Within AMSET without the carriers' screening of phonons (r²SCAN's bands fitted to HSE06's, with spin-orbit coupling), Na$_2$ZnSiO$_4$ (sodium zinc orthosilicate) (Pc) is found to have a p-type carrier mobility at 600 K computed with AMSET of 0.0 cm2/V·s, an AMSET-calculated p-type power factor maximized over carrier concentration at 600 K of 1.2 μW/(cm K²), a thermoelectric power from AMSET for 10¹⁹ holes/cm³ at 600 K of 598 μV K⁻¹, a maximum p-type thermoelectric figure of merit at 600 K (assumed κ$_L$) of 0.07, a hole mobility μ$_h$ at 600 K along the second-highest-mobility axis (AMSET) of 0.0 cm2/V·s and a hole POP scattering rate at 600 K (undoped crystal) of 745.1 per ps.
ordered CdSe$_{0.75}$S$_{0.25}$ (Pmn2$_1$) was studied in AMSET without the carriers' screening of phonons (r²SCAN's bands fitted to HSE06's, with spin-orbit coupling), where its p-type carrier mobility at 600 K computed with AMSET equals 7 cm2/V·s, its AMSET-calculated p-type power factor maximized over carrier concentration at 600 K equals 6.2 μW/(cm K²), its thermoelectric power from AMSET for 10¹⁹ holes/cm³ at 600 K equals 420 μV K⁻¹, its maximum p-type thermoelectric figure of merit at 600 K (assumed κ$_L$) equals 0.29, its hole mobility μ$_h$ at 600 K along the second-highest-mobility axis (AMSET) equals 7 cm2/V·s and its hole POP scattering rate at 600 K (undoped crystal) equals 217.5 per ps.
Cu$_2$MgSiSe$_2$S$_2$ (Pmn2$_1$) (temperature: 600, bands: hse06, carriers: holes, doping: 19) was studied in AMSET without the carriers' screening of phonons (r²SCAN's bands fitted to HSE06's, with spin-orbit coupling), where its p-type carrier mobility at 600 K computed with AMSET equals 12 cm2/V·s, its hole mobility μ$_h$ at 600 K along the second-highest-mobility axis (AMSET) equals 5 cm2/V·s, its relative contribution of polar optical phonons to hole scattering in the pure crystal at 600 K equals 95 %, its hole POP scattering rate at 600 K (undoped crystal) equals 127.9 per ps, its AMSET-calculated mobility at 600 K for a hole concentration of 10¹⁹ cm⁻³ equals 9 cm2/V·s and its p-type conductivity at p = 10¹⁹ cm⁻³ and 600 K (AMSET) equals 14 S/cm.
PbSbO2Cl (Cmcm) was studied in AMSET without the carriers' screening of phonons (r²SCAN's bands fitted to HSE06's, with spin-orbit coupling), where its p-type carrier mobility at 600 K computed with AMSET equals 2 cm2/V·s, its AMSET-calculated p-type power factor maximized over carrier concentration at 600 K equals 2.5 μW/(cm K²), its thermoelectric power from AMSET for 10¹⁹ holes/cm³ at 600 K equals 458 μV K⁻¹, its maximum p-type thermoelectric figure of merit at 600 K (assumed κ$_L$) equals 0.14, its hole mobility μ$_h$ at 600 K along the second-highest-mobility axis (AMSET) equals 1 cm2/V·s and its hole POP scattering rate at 600 K (undoped crystal) equals 686.2 per ps.